Calculated properties

| Formula | Space group | System | Functional | Substitution energy [eV] |
|---|---|---|---|---|
| Ta₂Si | I4/mcm, No. 140 | substitutional Rh impurity at the Si site (Rh_Si), 1 of 8 replaced | r2SCAN+SOC | 0.80 |